Ti6N5 in C2/m
functional: r²SCAN
lightness in the CIE L*a*b* color space: 86
a* (CIELAB colour): 0.00
b* value: 6
C*: 6

Y4Ni3Pd in Pmm2
functional: r²SCAN
lightness in the CIE L*a*b* color space: 79
a* (CIELAB colour): -1
b* value: 2
C*: 2

SrPd2Bi2 in P21/m
functional: r2SCAN+rVV10
lightness in the CIE L*a*b* color space: 73
a* (CIELAB colour): 7
b* value: 17
C*: 18

Zr2TaPd in P4/mmm
functional: r²SCAN
lightness in the CIE L*a*b* color space: 84
a* (CIELAB colour): -5
b* value: 11
C*: 12

Sc4Ni3C5 in C2/m
functional: r²SCAN
lightness in the CIE L*a*b* color space: 71
a* (CIELAB colour): 2
b* value: 4
C*: 4

Hf2Ni4AlSi3 in P-4m2
functional: r²SCAN
lightness in the CIE L*a*b* color space: 72
a* (CIELAB colour): 0.00
b* value: 1
C*: 1

Sc2CuGa in Fm-3m
functional: r²SCAN
lightness in the CIE L*a*b* color space: 74
a* (CIELAB colour): -2
b* value: 6
C*: 7

Zn3Sn in P-1
functional: r²SCAN
lightness in the CIE L*a*b* color space: 91
a* (CIELAB colour): 0.00
b* value: -2
C*: 2

BaNiIn4 in Cmcm
functional: r²SCAN
lightness in the CIE L*a*b* color space: 84
a* (CIELAB colour): 0.00
b* value: 3
C*: 3

Ca2Pd3Al in R-3m
functional: r²SCAN
lightness in the CIE L*a*b* color space: 84
a* (CIELAB colour): -1
b* value: 17
C*: 17

Y6Si2BiSe3 in C2/m
functional: r2SCAN+rVV10
lightness in the CIE L*a*b* color space: 65
a* (CIELAB colour): 3
b* value: 0.00
C*: 3

LaMg3Ag2 in C2/m
functional: r²SCAN
lightness in the CIE L*a*b* color space: 85
a* (CIELAB colour): -1
b* value: 5
C*: 5

Sc4RuPd2Sn in R-3m
functional: r²SCAN
lightness in the CIE L*a*b* color space: 70
a* (CIELAB colour): -1
b* value: -4
C*: 4

Pd8Sn2Sb in C2/m
functional: r²SCAN
lightness in the CIE L*a*b* color space: 77
a* (CIELAB colour): 1
b* value: 3
C*: 3

Li6Mg3Tl in P21/m
functional: r²SCAN
lightness in the CIE L*a*b* color space: 91
a* (CIELAB colour): -2
b* value: 1
C*: 2

AgAu7Ga2 in I4/mmm
functional: r²SCAN
lightness in the CIE L*a*b* color space: 93
a* (CIELAB colour): -3
b* value: 19
C*: 19